Computed values

diamond (C), W_C defect; HSE06 hybrid DFT; zero phonon line (electron capture at charge +1): 4.05 eV; relaxation energy (electron capture at charge +1): 0.18 eV; mean phonon energy (electron capture at charge +1): 95 meV; lower bound on the Huang Rhys factor (electron capture at charge +1): 1.9; classical barrier to nonradiative capture (electron capture at charge +1): 20.66 eV; emission peak if radiative (electron capture at charge +1): 3.87 eV
gas-phase dissociation SnMe(NMe2)3⁻ → Sn(NMe2)3 + CH3⁻; ωB97M-V//ωB97X-D3(BJ) (remark: not checked against measurements); dissociation energy at 0 K: 2.71 eV
Cl-terminated Si(100)-(2×1) (one Cl per dimer atom), one impact of a neutral 50 eV Ar atom, incident at 75° from the normal, on a line that passes 0.97 Å from Cl 1.9 Å above the top and 0.70 Å from Cl 1.9 Å above the top, slab at 0 K, depths below the host's highest atom, negative above it; r2SCAN molecular dynamics (remark: one trajectory, not a mean); gain in potential energy (at 118.4 fs): 3.64 eV; gain in potential energy (at 159.4 fs): 3.59 eV
amorphous-phase InGaZnO4, Zn atom (neighbours O at 2.00, 2.01, 2.03, 2.03 and 2.17 Å; nearest metal In at 3.04 Å; 2.41 Å from the defect) at interstitial H (charge +1; as a hydroxyl; nearest metals Zn at 2.3 Å, Zn at 2.4 Å, Zn at 2.5 Å, In at 2.5 Å and In at 2.7 Å); HSE06 ΔSCF on r2SCAN geometries (remark: not checked against measurements; a learned potential made the glass; without the cell's charged background, about 0.2 eV higher per unit of positive charge); core-level Zn 2p binding-energy shift (relative to its element's mean in the defect-free film): -0.20 eV
Mo(CO)6 adsorbed at the a-Si3N4 surface with 4.3 nm⁻² NH2 and 4.3 nm⁻² NH, coverage 0.86 per nm², reacted: MoC6H2NO6 (with NH2 from the surface, on Si); r2SCAN+rVV10 (remark: not checked against measurements; one small patch, and a learned potential made the glass; the surface is metastable, as it has a lower form; other products may be lower); reactive adsorption energy from the gas (negative if exothermic): -0.61 eV
free-standing 2H-WS2 monolayer with an adsorbed C atom; rev-vdW-DF2 (remark: the same atoms are lower as another defect; such values missed their lab check); transition level above valence band (0/-1): 1.91 eV; transition level below conduction band (0/-1): -0.04 eV; transition level relative to the vacuum level (0/-1): -4.02 eV
V_O near the orthorhombic Hf0.5Zr0.5O2(100)/amorphous SiO2 interface, 3.0 Å into the orthorhombic Hf0.5Zr0.5O2 from interface 2, at a site bonded to 2 Hf + 1 Zr, Fermi level at the VBM of orthorhombic Hf0.5Zr0.5O2, against O2 molecules; HSE06 hybrid DFT (remark: one site in one model; not converged with the cell's size; not checked against measurements); formation energy (charge 0): 6.17 eV
C substituting for Si close to the interface between SiO2 and 4H-SiC(1-100), 1.1 Å into the 4H-SiC from interface 1, at a site bonded to 3 C + 1 O; TASK (remark: one site in one model; one charge is only metastable; the same calculation in HSE06 missed its lab check); transition level above valence band of 4H-SiC (+1/0): -0.38 eV; transition level above valence band of 4H-SiC (0/-1): 2.99 eV; transition level above valence band of 4H-SiC (0/-2): 3.01 eV; transition level above valence band of 4H-SiC (-1/-2): 3.03 eV
ZrSi2 (Cmcm, orthorhombic), B_Si defect, Si (4c), 1NN: Si, 2.60 Å; DFT (PBEsol) (remark: not checked against measurements); formation energy relative to that of B's most stable site (extreme Zr-rich limit, where a native defect costs no energy): 1.22 eV; formation energy relative to that of B's most stable site (extreme Si-rich limit, where a native defect costs no energy): 1.22 eV; formation energy relative to that of B's most stable site (chemical potentials midway between their two extremes): 1.22 eV
low quartz (SiO2), Te_O defect, defect charge of 0; r2SCAN meta-GGA (remark: such values missed their lab check); initial-state O 1s binding-energy shift from the perfect crystal (one atom 3.0 Å from the defect's centre): -0.03 eV; initial-state O 1s binding-energy shift from the perfect crystal (mean over 2 atoms 3.1 Å from the defect's centre): 0.01 eV; initial-state O 1s binding-energy shift from the perfect crystal (one atom 3.2 Å from the defect's centre, the lower in value of 2 sorts there): -0.07 eV; initial-state O 1s binding-energy shift from the perfect crystal (mean over 2 atoms 3.2 Å from the defect's centre, the higher in value of 2 sorts there): 0.10 eV; initial-state O 1s binding-energy shift from the perfect crystal (mean over 2 atoms 3.3 Å from the defect's centre, the lower in value of 2 sorts there): -0.10 eV; initial-state O 1s binding-energy shift from the perfect crystal (one atom 3.3 Å from the defect's centre, the higher in value of 2 sorts there): -0.06 eV
wurtzite-structure AlN with 16.7% of its cation sites occupied by Sc, (0001) growth plane, -3% biaxial strain, disorder represented by a single quasi-random Al40Sc8N48 supercell; DFT (PBEsol) (remark: not checked against measurements); static permittivity perpendicular to c (at fixed strain): 8.86; static permittivity along c (at fixed strain): 10.50
single interstitial La atom in a-Al2O3, q = +1, average of the lowest-energy sites of the cells; r2SCAN meta-GGA (remark: this method missed its lab check; a learned potential made the glass; charge or spin leaves the guest in some cells); distance from La to its nearest atom: 2.28 Å
hydroxylated (-111)-oriented monoclinic HfO2 surface with 2.3 × 10¹⁴ terminal and 2.3 × 10¹⁴ bridging OH per cm², band of the Si-N stretch of N bonded to two C, Hf and Si (mixed with the skeletal bend at N bonded to two C, Hf and Si; symmetric Si-C stretch of CH3 bonded to Si; one mode per cell) at the reacting site after the step O-H* + SiMe2(NMe2)2 → O-SiMe2(NMe2)* + HNMe2, computational cell 1.3 nm² in area; DFT (PBEsol) (remark: the product may have lower forms); mean length of the stretching bonds: 1.830 Å
a-InGaZnO (In:Ga:Zn = 1:1:2), O atom (neighbours Zn at 1.93 Å (which has 4 O), In at 2.05 Å (5 O), In at 2.17 Å (5 O)), quenched sample no. 2, free of defects, convolved with a 1 eV broadening function, energies calibrated on the observed peak of ZnO; LAK with a full core hole on r2SCAN geometries (remark: such values missed their lab check; a learned potential made the glass); onset of the O K-edge absorption (where the cross-section reaches 0.25 Mb): 531.21 eV; centroid of the O K-edge absorption (over 528 to 548 eV): 538.26 eV; peak energy of the O K-edge absorption (1st of 3 peaks): 532.8 eV; peak energy of the O K-edge absorption (2nd of 3 peaks): 536.9 eV; peak energy of the O K-edge absorption (3rd of 3 peaks): 546.6 eV
antipolar orthorhombic (Pbca) Hf0.5Zr0.5O2 with Ga on 6.25% of the cation sites and compensating vacancies on 1.56% of the O sites, clamped to the polar phase's (001) plane at +1% biaxial strain, in its own lowest orientation, one quasi-random Hf15Zr15Ga2O63 cell; r2SCAN+rVV10 (remark: not checked against measurements); shortest edge of the pseudocubic cell: 4.965 Å; middle edge of the pseudocubic cell: 5.077 Å; longest edge of the pseudocubic cell: 5.296 Å
amorphous In-Ga-Zn oxide (In:Ga:Zn = 2:1:1), Ga atom (neighbours O at 1.87, 1.92, 1.96 and 2.07 Å; nearest metal Zn at 2.94 Å; 1.86 Å from the defect) with the most spin in its sphere at an O vacancy (charge +1; the missing O was bonded to 1 In, 2 Ga and 1 Zn; nearest metals Ga at 1.8 Å, Ga at 1.9 Å, In at 2.2 Å, Zn at 2.2 Å and In at 3.7 Å); HSE06 on r2SCAN geometries (remark: a learned potential made the glass; this form is never the stable one in HSE06); net s spin on the atom (in its PAW sphere): 0.033 electrons; net p spin on the atom (in its PAW sphere): 0.048 electrons; net d spin on the atom (in its PAW sphere): 0.012 electrons
gas-phase dissociative electron attachment e⁻ + Zn(OtBu) → Zn + OtBu⁻; ωB97M-V//ωB97X-D3(BJ) (remark: not checked against measurements); thermochemical threshold energy at 0 K: -0.56 eV
perovskite SrTiO3 with 1 Zr for Ti in 4 formula units, (001) film at -3% biaxial strain, space group P4, pseudocubic axes a ≤ b, single domain at 0 K and fixed strain; DFT (PBEsol) (remark: the same calculation in r2SCAN+rVV10 missed its lab check; for one orientation of the dopants; the cell is polar, so this may be a frozen ferroelectric's response; r2SCAN+rVV10 missed a lab check of how strain shifts anatase's soft mode; omits the quantum motion that keeps real SrTiO3 non-polar); polarization induced by 1 MV/cm (normal to the film, in the softer sense): 3.83 μC/cm²; energy density stored at 1 MV/cm (normal to the film, in the softer sense): 1.93 J/cm³
unsupported 8-cation-layer Hf0.5Zr0.5O2 (011) slab cleaved from the monoclinic P21/c phase, strained +1.5% along both in-plane axes, Hf and Zr on alternating atomic planes, nothing adsorbed; r2SCAN+rVV10 (remark: not checked against measurements); spacing between cation layers 7 and 8 (counted from the face with the higher vacuum level): 1.200 Å
Hg + Pb system (two neutral atoms in free space), energies in the center-of-mass system, collision at zero impact parameter, lowest state found; scalar-relativistic Hartree-Fock (remark: not checked against measurements); distance of closest approach (at 300 eV): 1.078 Å; distance of closest approach (at 1000 eV): 0.815 Å; distance of closest approach (at 3000 eV): 0.609 Å
the reaction Al(CH3CH(CH2)CH3)F* → AlF* + CH3CH(CH2)CH3* on Al-terminated Al3Ti(110); harmonic transition-state theory on rev-vdW-DF2 (remark: this method missed its lab check on barriers); log10 of the forward rate constant in s⁻¹ (200 °C): 7.4; log10 of the forward rate constant in s⁻¹ (300 °C): 8.6; log10 of the forward rate constant in s⁻¹ (400 °C): 9.2; log10 of the backward rate constant in s⁻¹ (300 °C, per site at unit coverages): 13.1
gaseous tris(dimethylamino)(methyl)silane (SiMe(NMe2)3), C atom (bonded to 3 H and Si), free molecule; RPBE ΔSCF on r2SCAN+rVV10 geometries; core-level C 1s binding energy (from the vacuum level, calibrated to one measured line): 289.47 eV; core-level C 1s binding-energy shift (relative to C bonded to 4 H in gaseous CH4): -1.37 eV
NbOI2-structured monolayer NbOCl2, biaxially strained by +1%, homogeneous polarization reversal with the lattice clamped; r2SCAN+rVV10 (remark: not checked against measurements); switching barrier: 45.26 meV per 8-atom cell
Σ53 (6-41)[11-2] symmetric tilt grain boundary in CsCl-type RuAl; r2SCAN meta-GGA (remark: not checked against measurements); work of separation: 3.58 J/m²
gas-phase ligand-exchange reaction TiBr4 + AlCl3 → TiBr3Cl + AlBrCl2; r2SCAN-D4//ωB97X-D3(BJ) (remark: not checked against measurements); reaction enthalpy at 298 K: 2.2 kJ/mol
gaseous PHMe2, name: dimethylphosphine; binary-encounter-Bethe (BEB) theory on Hartree-Fock orbitals with an ωB97M-V threshold (remark: not checked against measurements); electron-impact ionization rate coefficient (Maxwellian electrons, kT = 2 eV): 3.6e-16 m³/s; electron-impact ionization rate coefficient (Maxwellian electrons, kT = 3 eV): 2.5e-15 m³/s; electron-impact ionization rate coefficient (Maxwellian electrons, kT = 5 eV): 1.5e-14 m³/s; electron-impact ionization rate coefficient (Maxwellian electrons, kT = 10 eV): 7.3e-14 m³/s
clean (0001) facet of Ru, reaction C5H14NSi* + H2 → SiMe3(NMe2) + H* at a full inhibitor layer of (dimethylamino)trimethylsilane (bound by SiMe3(NMe2) → SiC5H14N* + ½ H2; 1.9 per nm²), 1.57 nm² of surface per supercell; r2SCAN+rVV10 (remark: this method missed its lab check on layers' densities and losses; a barrierless path may exist); transition-state energy (relative to the separated reactants): -0.13 eV; largest barrier from a minimum on the path itself: 1.01 eV
the reaction CH3C(CH2)CH3* → CH3C(CH2)CH2* + H* on N/Ti-terminated TiN(100); harmonic transition-state theory on RPBE//rev-vdW-DF2 (remark: the reactant is unbound in this method, so this means little); log10 of the forward rate constant in s⁻¹ (200 °C): -1.2; log10 of the forward rate constant in s⁻¹ (300 °C): 1.1; log10 of the forward rate constant in s⁻¹ (400 °C): 2.7
β-Ga2O3, Zn_Ga defect, q = -1 defects at 1x10^20 cm^-3 on fourfold (tetrahedral) Ga sites, ignoring scattering from mobile carriers; PBEsol (partly with r2SCAN force constants) + T-matrix and Boltzmann transport (remark: the same calculation in r2SCAN missed its lab check on dopants that give free carriers; the defect's scattering is probably a little low; the longest shear waves are probably too slow); mean phonon-defect scattering rate (1 THz): 0.11 ns⁻¹
NiAl (Pm-3m, cubic), off-center O_Ni; LAK + defect scattering theory (remark: not checked against measurements); residual resistivity in the dilute limit: 12.4 μΩ cm per at.%
OH⁻-induced splitting of GeF3-SnH3 (GeSn model cluster) at its Ge–Sn bond under aqueous conditions, 3 extra explicit H2O, [etchant] = 1 M, associative pathway; ωB97M-V/SMD//B3LYP-D4 (remark: this method missed its lab check; no saddle was found, so a constrained structure stands in for it); electronic energy of the first transition state relative to the separated reactants (Ge-O forms and H transfer): -24.9 kJ/mol
CuAu-I GaAlAs2, C_i defect, ordered alloy; DD-RSH-CAM (remark: a lower state may be missing; this method missed its lab check); highest stable charge: 1 e; lowest stable charge: -2 e